HISS + transition-state theory with r2SCAN prefactors gives oxygen vacancy in amorphous indium–gallium oxide (In:Ga atomic ratio 1:2) (180-atom model no. 1) (remark: a learned potential made the glass; not checked against measurements; a lower path may be missing) a log10 of the diffusion pre-exponential factor D_0 in cm²/s, charge state +2, 100 to 400 °C of 0.3.
HSE06 + transition-state theory with r2SCAN prefactors gives oxygen vacancy in amorphous indium–zinc oxide (In:Zn atomic ratio 1:1) (162-atom model no. 4) (remark: a learned potential made the glass; not checked against measurements) a log10 of the diffusion pre-exponential factor D_0 in cm²/s, charge state +2, 100 to 400 °C of -1.8.
DD-PBE0 + transition-state theory with r2SCAN prefactors gives hydrogen interstitial (H_i) in amorphous Ga-Zn oxide with Ga:Zn = 1:5 (150-atom model no. 5) (remark: a learned potential made the glass; the activation energy is too high, to judge by measurements) a log10 of the diffusion pre-exponential factor D_0 in cm²/s, charge state +1, 100 to 400 °C of -0.2.